We ran GGA-PBEsol on CdNaSb (P4/nmm) and found that its formation energy from the elements is -0.30 eV per atom. When Al4Fe3Ga4Pr3 (Immm) is calculated with GGA-PBE, the formation energy from the elements is -0.40 eV per atom.